| Formula | Space group | Case | Method | Result | experiment |
|---|---|---|---|---|---|
| chalcopyrite ZnSiAs2 | - | - | r2SCAN with independent particles and HSE06's gap | spread of the absorption onset energy E_onset between polarisations 0.14 eV; ε_∞ (IPA) 10.40 | electronic permittivity = 10.308 (in the basal plane) |
| monoclinic Li4Mo3O8 | C2 | - | r2SCAN+U with independent particles and r2SCAN+U's gap | spread of the absorption onset energy E_onset between polarisations 2.05 eV; ε_∞ (IPA) 4.87; α at λ = 589 nm 1.74 per μm; maximum theoretical power conversion efficiency (PCE) of a solar absorber layer 50 nm thick 3.4 % | - |
| MgZnTe2 | P-4m2 | - | r2SCAN+rVV10 with independent particles and HSE06's gap | spread of the absorption onset energy E_onset between polarisations 0.04 eV; ε_∞ (IPA) 6.18; maximum theoretical power conversion efficiency (PCE) of a solar absorber layer 500 nm thick 10.4 %; α at λ = 589 nm 0.00 per μm | - |
| Ca2V3O8 | C2/m | - | r2SCAN+U with independent particles and r2SCAN+U's gap | spread of the absorption onset energy E_onset between polarisations 0.33 eV; ε_∞ (IPA) 5.43; α at λ = 589 nm 3.71 per μm; maximum theoretical power conversion efficiency (PCE) of a solar absorber layer 30 nm thick 4.2 % | - |
| Magnéli phase V4O7 | - | - | r2SCAN+U with independent particles and r2SCAN+U's gap | spread of the absorption onset energy E_onset between polarisations 0.17 eV; ε_∞ (IPA) 11.36; α at λ = 589 nm 13.77 per μm | - |
| Mg3NiO4 | Pm-3m | gap: G0W0, wavelength: 248, thickness: 500 | r2SCAN with independent particles and G0W0's gap | spread of the absorption onset energy E_onset between polarisations 0.00 eV; α at λ = 248 nm 81.03 per μm; maximum theoretical power conversion efficiency (PCE) of a solar absorber layer 500 nm thick 0.0 %; ε_∞ (IPA) 3.48; Abbe no. 27.7 | - |
| monoclinic ZrVO4 | P2/c | gap: HSE06, wavelength: 193, thickness: 500 | r2SCAN with independent particles and HSE06's gap | spread of the absorption onset energy E_onset between polarisations 0.09 eV; α at λ = 193 nm 49.78 per μm; maximum theoretical power conversion efficiency (PCE) of a solar absorber layer 500 nm thick 3.7 %; ε_∞ (IPA) 5.11; Abbe no. 22.3 | - |
| CsTeSe3 | P21/c | - | r2SCAN with independent particles and HSE06's gap | spread of the absorption onset energy E_onset between polarisations 0.31 eV; ε_∞ (IPA) 8.73; maximum theoretical power conversion efficiency (PCE) of a solar absorber layer 500 nm thick 21.2 %; α at λ = 589 nm 13.12 per μm | - |
| monoclinic K2Sb4S7 | C2/c | - | r2SCAN with independent particles and HSE06's gap | spread of the absorption onset energy E_onset between polarisations 0.19 eV; ε_∞ (IPA) 7.42; maximum theoretical power conversion efficiency (PCE) of a solar absorber layer 500 nm thick 14.1 %; α at λ = 589 nm 0.12 per μm | - |
| monoclinic Al2Te5 | C2/m | - | r2SCAN with independent particles and HSE06's gap | spread of the absorption onset energy E_onset between polarisations 0.08 eV; ε_∞ (IPA) 11.54; maximum theoretical power conversion efficiency (PCE) of a solar absorber layer 500 nm thick 18.0 %; α at λ = 589 nm 17.86 per μm | - |
| rhombohedral Ba2Mg(BO3)2 | R-3m | gap: HSE06, wavelength: 420, thickness: 500 | r2SCAN with independent particles and HSE06's gap | spread of the absorption onset energy E_onset between polarisations 0.21 eV; α at λ = 420 nm 0.00 per μm; maximum theoretical power conversion efficiency (PCE) of a solar absorber layer 500 nm thick 0.0 %; ε_∞ (IPA) 3.18; Abbe no. 59.8 | - |
| triclinic CsAs2Te4 | P-1 | - | r2SCAN+rVV10 with independent particles and HSE06's gap | spread of the absorption onset energy E_onset between polarisations 0.29 eV; ε_∞ (IPA) 12.00; maximum theoretical power conversion efficiency (PCE) of a solar absorber layer 500 nm thick 29.9 %; α at λ = 589 nm 44.63 per μm | - |
| tetragonal LiMgBN2 | I-4m2 | gap: own, wavelength: 589, thickness: 500 | r2SCAN with independent particles and r2SCANh's gap | spread of the absorption onset energy E_onset between polarisations 0.08 eV; α at λ = 589 nm 0.00 per μm; maximum theoretical power conversion efficiency (PCE) of a solar absorber layer 500 nm thick 0.0 %; ε_∞ (IPA) 3.04; Abbe no. 35.5 | - |
| triclinic CuV2O6 | P-1 | - | r2SCAN+U with independent particles and r2SCAN+U's gap | spread of the absorption onset energy E_onset between polarisations 0.13 eV; ε_∞ (IPA) 5.70; α at λ = 589 nm 0.00 per μm; maximum theoretical power conversion efficiency (PCE) of a solar absorber layer 50 nm thick 5.6 % | - |
| triclinic Gd3CuO6 | P-1 | - | r2SCAN+U with independent particles and r2SCAN+U's gap | spread of the absorption onset energy E_onset between polarisations 0.11 eV; ε_∞ (IPA) 6.18; α at λ = 589 nm 18.77 per μm; maximum theoretical power conversion efficiency (PCE) of a solar absorber layer 30 nm thick 9.52 % | - |
| orthorhombic CdTi2O5 | Cmcm | gap: HSE06, wavelength: 589, thickness: 500 | r2SCAN with independent particles and HSE06's gap | spread of the absorption onset energy E_onset between polarisations 0.46 eV; α at λ = 589 nm 0.00 per μm; maximum theoretical power conversion efficiency (PCE) of a solar absorber layer 500 nm thick 0.0 %; ε_∞ (IPA) 3.65; Abbe no. 32.8 | - |
| AlSiTe3 | P-31m | - | r2SCAN with independent particles and HSE06's gap | spread of the absorption onset energy E_onset between polarisations 0.04 eV; ε_∞ (IPA) 10.52; maximum theoretical power conversion efficiency (PCE) of a solar absorber layer 500 nm thick 16.9 %; α at λ = 589 nm 2.67 per μm | - |
| orthorhombic CuNiMnO4 | Imma | - | r2SCAN+U with independent particles and r2SCAN+U's gap | spread of the absorption onset energy E_onset between polarisations 0.09 eV; ε_∞ (IPA) 7.86; α at λ = 589 nm 5.12 per μm; maximum theoretical power conversion efficiency (PCE) of a solar absorber layer 30 nm thick 8.91 % | - |
| α-Cu3V2O8 | P-1 | - | r2SCAN+U with independent particles and r2SCAN+U's gap | spread of the absorption onset energy E_onset between polarisations 0.41 eV; ε_∞ (IPA) 5.49; α at λ = 589 nm 2.62 per μm; maximum theoretical power conversion efficiency (PCE) of a solar absorber layer 30 nm thick 7.9 % | - |
| double perovskite NiMnSc2O6 | - | gap: G0W0, wavelength: 413, thickness: 200 | r2SCAN+U with independent particles and G0W0's gap | spread of the absorption onset energy E_onset between polarisations 0.04 eV; α at λ = 413 nm 2.90 per μm; maximum theoretical power conversion efficiency (PCE) of a solar absorber layer 200 nm thick 4.3 %; ε_∞ (IPA) 5.72; Abbe no. 9.0 | - |
| lime (CaO) | - | gap: G0W0, wavelength: 589, thickness: 500 | r2SCAN with independent particles and G0W0's gap | spread of the absorption onset energy E_onset between polarisations 0.00 eV; α at λ = 589 nm 0.00 per μm; maximum theoretical power conversion efficiency (PCE) of a solar absorber layer 500 nm thick 0.0 %; ε_∞ (IPA) 3.08; Abbe no. 58.0 | electronic permittivity = 3.3 (rock-salt) |
| monoclinic InAlTe3 | Cc | - | r2SCAN with independent particles and HSE06's gap | spread of the absorption onset energy E_onset between polarisations 0.28 eV; ε_∞ (IPA) 7.88; maximum theoretical power conversion efficiency (PCE) of a solar absorber layer 500 nm thick 20.3 %; α at λ = 589 nm 4.63 per μm | - |
| schafarzikite-type NiSb2O4 | - | - | r2SCAN+U with independent particles and r2SCAN+U's gap | spread of the absorption onset energy E_onset between polarisations 0.22 eV; ε_∞ (IPA) 4.95; α at λ = 589 nm 0.00 per μm; maximum theoretical power conversion efficiency (PCE) of a solar absorber layer 50 nm thick 2.3 % | - |
| CuZn2(AsO4)2 | P-1 | - | r2SCAN+U with independent particles and r2SCAN+U's gap | spread of the absorption onset energy E_onset between polarisations 0.69 eV; ε_∞ (IPA) 3.72; α at λ = 589 nm 0.00 per μm; maximum theoretical power conversion efficiency (PCE) of a solar absorber layer 30 nm thick 2.36 % | - |